{"compound": "Y3Cu4Si4", "space_group": "Immm, No. 71", "system": "compare: mixture", "method": "PBEsol against the same mixture", "energy in PBEsol above the mixture of its competing phases [meV per atom]": -6}
{"compound": "Er5Pt3", "space_group": "P63/mcm", "system": "compare: mixture", "method": "PBEsol against the same mixture", "energy in PBEsol above the mixture of its competing phases [meV per atom]": 21}
{"compound": "LaCo2Ga8", "space_group": "Pbam, No. 55", "system": "compare: mixture", "method": "PBEsol against the same mixture", "energy in PBEsol above the mixture of its competing phases [meV per atom]": -19}